[r²SCAN+rVV10] BaIrSb in P213, no. 198: main component Vzz of the EFG tensor at Ir = 24.5 ×10²¹ V/m², quadrupole asymmetry parameter for iridium = 0.00
[GW (G₀W₀@r²SCAN)] marcasite ferrous disulfide: calculated VBM–CBM gap = 1.47 eV
[r²SCAN+rVV10] Sr8Bi5S in I-4: density of states at the Fermi level with spin-orbit coupling = 0.39 per eV per atom
[r2SCAN] CaIrAl5 in P4/mmm, no. 123: quadrupole asymmetry parameter for calcium = 0.00, magnitude of the Ca quadrupole coupling constant = 0.044 MHz, Ca NQR frequency ν_NQR (highest line) = 0.010 MHz, main component Vzz of the EFG tensor at Ir = 4.45 ×10²¹ V/m², quadrupole asymmetry parameter for iridium = 0.00, magnitude of the Ir quadrupole coupling constant = 87.7 MHz
[GW (G₀W₀@r²SCAN)] CuBC4N4 (copper(I) tetracyanoborate) in P-43m, no. 215: calculated VBM–CBM gap = 5.61 eV
[r²SCAN + spin-orbit coupling] CrNi6In in P4/mmm, no. 123: magnetocrystalline anisotropy constant = -0.30 MJ/m³, MCA energy = -0.18 meV per magnetic atom
[r²SCAN+rVV10] YH2(110) (Fm-3m)/LaSb5O12(10-14) (R-3m) interface: interface dipole = -3.42 eV
[r²SCAN + spin-orbit coupling] K2NaFeO3 in Cmme: mL(Fe) with spins along the c direction = 0.016 Bohr magnetons, iron orbital moment m_orb for S ∥ a = 0.016 Bohr magnetons
[r2SCAN] CaYPdAu in Amm2, no. 38: main component Vzz of the EFG tensor at Au = 12.6 ×10²¹ V/m², quadrupole asymmetry parameter for gold = 0.22
[r²SCAN + spin-orbit coupling] lunar caustic phase II, valence-band holes: maximum power factor per unit relaxation time (PF/τ) at 600 K = 8.0 ×10¹⁰ W/(m K² s), maximum power factor per unit relaxation time (PF/τ) at 900 K = 9.4 ×10¹⁰ W/(m K² s)
[r²SCAN + spin-orbit coupling] La2BiN in P4/nmm, no. 129 (remark: The undoped crystal's own electrons and holes change the coefficient by 10 μV/K or more up to 10²⁰ per cm³ at 300 K, up to 10²⁰ at 600 K and up to 10²¹ at 900 K, and the second set's often at heavier doping and lower temperature too. Those values, of which some even have their sign reversed, hang on the overlap, and on giving electrons and holes the same relaxation time. r2SCAN can close a real gap): undoped Seebeck coefficient α at room temperature (scattering rate ∝ DOS) = -6 μV/K
[r²SCAN shifted to the HSE06 gap] Cs2BiF6 in Fm-3m, no. 225: direct-transition absorption onset at α = 1 × 10⁴ cm⁻¹ = 1.66 eV, calculated onset energy in excess of the band gap Eg = 0.17 eV, direct-transition absorption onset at α = 10 × 10⁴ cm⁻¹ = 1.66 eV